Simulation summary

At the DFT-r2SCAN level, RhMnB2 in Amm2 shows a B0 of 236 GPa.

At the r2SCAN+rVV10 level, Al2SiO5 in C2/c shows a B0 of 259 GPa. As measured, Al2SiO5 (sillimanite, Pnma) has a bulk modulus of 166 GPa.

According to r2SCAN+U, perovskite FeCaO3 in Pnma has a B0 of 171 GPa.

According to r2SCAN+rVV10, skutterudite Rh2Ge3Se3 has a B0 of 115 GPa.

According to DFT-r2SCAN, Y5Ge4Se14 in C2/m has a B0 of 19 GPa.

At the DFT-r2SCAN level, Cs4B5C25 in Amm2 shows a B0 of 98 GPa.

According to r2SCAN+rVV10, Sc2MgTe4 in R-3m has a B0 of 34 GPa.

According to DFT-PBEsol, Au2Ir4Sc5K in P4/mmm has a B0 of 110 GPa.

At the DFT-r2SCAN level, BiB2AsO6 in P2_13 shows a B0 of 58 GPa.

At the DFT-r2SCAN level, ZrGeO3 in R-3 shows a B0 of 33 GPa.

According to DFT-r2SCAN, Sc2Cs3H9 in R-3c has a B0 of 13 GPa.

According to DFT-r2SCAN, CaBe2Ge2-type Ir2LaSi2 has a B0 of 176 GPa.

At the DFT-r2SCAN level, FeTa2Ge6 in Immm shows a B0 of 137 GPa.

According to r2SCAN+rVV10, BiCaO2Cl in I4mm has a B0 of 51 GPa.

At the DFT-r2SCAN level, Hf3GeSi5 in Cmcm shows a B0 of 134 GPa.

According to r2SCAN+rVV10, CaPtMoO6 in P312 has a B0 of 114 GPa.